Simulation summary

formula, symmetry, theory, volumetric mass density [g cm⁻³], energy above the convex hull of competing phases [meV/atom], atomization energy per atom [eV/atom], Fermi-level density of states [per eV per atom]
AlGe2Bi, I-42d, r²SCAN+rVV10, 5.74, 131, 3.47, 0.03